Task: estimate the LAK on r2SCAN geometries result for an O atom (bonded to 1 In, 1 Ga and 1 Zn; 2.88 Å from the defect) at an O vacancy holding two H (charge +2; as one H on metal and a hydroxyl; the missing O was bonded to 2 In, 1 Ga and 1 Zn; nearest metals Ga at 1.9 Å, Zn at 2.1 Å, In at 2.3 Å, In at 2.5 Å and Zn at 3.3 Å) in amorphous InGaZnO4 cooled from the melt at 3 K/ps (remark: such values missed their lab check; a learned potential made the glass; the sign means little, as η is near 1).
Answer: ¹⁷O quadrupole coupling constant (C_Q) 5.03 MHz